Computed values

Q: What does LAK on r2SCAN geometries give for a Zn atom (bonded to 4 O; to 5 O without the defect; 2.59 Å from the defect) at an O vacancy (charge 0; the missing O was bonded to 1 In, 2 Ga and 1 Zn; nearest metals In at 1.2 Å, Ga at 1.7 Å, Ga at 2.3 Å, Zn at 2.6 Å and In at 3.6 Å) in InGaZnO4 (amorphous, quench rate = 270 K/ps) (remark: such values missed their lab check; a learned potential made the glass)?
A: The nuclear quadrupole coupling constant C_Q of ⁶⁷Zn is 20.2 MHz.